Calculated properties

r2SCAN meta-GGA run on V4MoWO16 in #5 finished: electron effective mass = 0.93 m_0
optB88-vdW run on GaTe in R3m, sheet, 2 layers finished: electron effective mass = 0.28 m_0
r2SCAN meta-GGA run on InGa2Al3As5P in #8 finished: electron effective mass = 0.17 m_0
r2SCAN meta-GGA run on KNaTeO3 in #143 finished: electron effective mass = 1.38 m_0